With PBEsol ΔSCF on r2SCAN+rVV10 geometries, we obtain for a surface Ir atom (bonded to 9 Ir, and to C and Co of the adsorbate; 0.1 Å above the adsorbate-free surface's top heavy atom) beside intact adsorbed CoCp2 on clean Ir(111) surface (at a coverage of 0.98/nm²) (remark: its lab check passed, but had no case like this; partly dissociated, with a bond stretched by over 18%; may be in another magnetic state) an Ir 4f7/2 core-level binding energy (CLBE, Fermi-level reference, aligned to one measured peak) of 60.46 eV and a ΔEB(Ir 4f7/2) relative to the substrate line of -0.34 eV.